Task: estimate the r2SCAN meta-GGA result for Rh2SiY2 in C2/c.
Answer: density 7.03 g/cm³, energy above competing phases 45 meV/atom, cohesive energy 5.75 eV/atom and states at Fermi level 0.65 per eV per atom

Q: What does r2SCAN meta-GGA give for AsSc4Se3 in P-3m1?
A: The theoretical band gap is 0.00 eV.

Q: What does r2SCAN meta-GGA give for Ni4PbTa(001) in P4/nmm?
A: The adsorption energy of whole H2S in r2SCAN is -0.12 eV.

Task: estimate the r2SCAN+rVV10 result for the (0001) surface of ZrSeS in P-31m.
Answer: ionization energy 6.29 eV